Computed values

compound, space group, theory, volume [A^3/atom]
AlC3N3Cl6, "P-1, No. 2", r²SCAN+rVV10, 20
Ga3Zn, "P4/mmm, No. 123", r²SCAN, 17